First-principles data

compound & symmetry & case & method & Bader charge on Cr in the most stable configuration [e] & μ(Cr) in the lowest-energy state [μB] & ΔV$_{rel}$ (ground state) [Å³] & shortest Cr-Al distance in the lowest-energy state [angstrom] & shortest Cr-Rh distance in the lowest-energy state [angstrom] \\
\hline
RhAl (rhodium aluminide) & Pm-3m & vacancy-assisted Cr migration, on Rh's site, paired with a vacancy of Rh & r2SCAN & 0.16 & 2.96 & -2.3 & 2.62 & 2.93 \\